First-principles data

Task: estimate the r2SCAN+U result for spinel cadmium iron oxide.
Answer: maximum phonon frequency 664 cm^-1, first moment of the normalized phonon density of states 328 cm^-1, θ_D (from mean phonon frequency) 629 K, largest frequency gap in the phonon band structure 24 cm^-1, zero-point energy 61.0 meV/atom and c_v at 298 K 0.482 kJ/(kg K)

Q: What does r2SCAN+rVV10 give for Pb6S5Se (C2/m)?
A: The average vibrational frequency of the lead atoms is 59 cm^-1, the average vibrational frequency of the selenium atoms is 113 cm^-1 and the average vibrational frequency of the sulfur atoms is 163 cm^-1.